DFT results

* a free-standing (111) film of 3 cation layers cut from monoclinic (P21/c) HfO2, in-plane lattice relaxed, with areas as cut, bare: r²SCAN+rVV10 (remark: not checked against measurements) average bond length d_avg of surface O coordinated to 2 metal atoms 1.98 angstrom, average Bader charge of 2-fold coordinated surface O -1.26 e, average bond length d_avg of surface O coordinated to 3 metal atoms 2.12 angstrom, average Bader charge of 3-fold coordinated surface O -1.33 e, average bond length d_avg of surface O coordinated to 4 metal atoms 2.19 angstrom, average Bader charge of 4-fold coordinated surface O -1.34 e
* freestanding Hf₀.₅Zr₀.₅O₂ membrane with (001) faces and 3 cation layers, derived from the monoclinic P21/c polymorph, layered order with Hf and Zr each on every other plane, no surface passivation: r²SCAN+rVV10 (remark: not checked against measurements; it may have no barrier to the lower form; only metastable) mean cation–O bond length for 2-coordinate O on the lower-vacuum-level side 1.98 angstrom, average net charge from Bader partitioning for oxygen bonded to 2 cations at the surface with the lower vacuum energy level -1.23 e, mean cation–O bond length for 3-coordinate O on the lower-vacuum-level side 2.15 angstrom, average net charge from Bader partitioning for oxygen bonded to 3 cations at the surface with the lower vacuum energy level -1.35 e, mean cation–O bond length for 4-coordinate O on the lower-vacuum-level side 2.22 angstrom, average net charge from Bader partitioning for oxygen bonded to 4 cations at the surface with the lower vacuum energy level -1.37 e